Calculated properties

α-cristobalite SiO2(101) with 4.9 single silanols per nm², reaction O-SiMe2(OMe)* + H2O → O-SiMe2(OH)* + MeOH (co-reactant's ligand exchange; following O-H* + SiMe2(OMe)2 → O-SiMe2(OMe)* + MeOH; the grafted Si is bonded to one O of the surface), 1.63 nm² cell by transition-state theory on r2SCAN+rVV10 (remark: this method missed its lab check on barriers; a higher saddle may lie on the way) => log10 of the first-order rate constant in s⁻¹ for barrier crossing from the adsorbed state at 300 °C 1.5, log10 of the first-order rate constant in s⁻¹ for barrier crossing from the adsorbed state at 400 °C 2.9